DFT results

## Ru in place of Ti at the coincidence-lattice heterointerface of C54 TiSi2(001) and Ta-terminated WC-type TaN(0001), lowest-energy site, 1.38 nm² per solute atom, 7:19 surface-cell supercell match, 4.2° in-plane twist, strain of -1.2% and -1.8% applied to TaN, a < b < c
r²SCAN results
remark: an idealized interface, with no sites tried inside the TaN; the host has moments that may be an artifact
r_min(Ru–Si) measured from the solute: 2.38 Å
r_min(Ru–Ta) measured from the solute: 2.94 Å
r_min(Ru–Ti) measured from the solute: 3.07 Å
net atomic charge of the Ru solute (Bader): -1.12 e
site volume of the Ru solute from Voronoi tessellation: 14.1 Å3